Computed values

bare TiN(100), full inhibitor layer of (diethylamino)trimethylsilane (bound by SiMe3(NEt2) → SiC7H18N* + ½ H2), 1.78 nm² cell, 1.7 molecules per nm²; r2SCAN+rVV10 (remark: this layer may not form); mean d(C-Ti) of the bonds to the surface 2.19 angstrom; mean d(N-Ti) of the bonds to the surface 2.59 angstrom; mean net Bader charge of the largest adsorbed fragment per molecule -0.61 e; Δμz of the cell relative to the uninhibited surface, with z along the outward normal and positive meaning positive end outward 0.01 e Å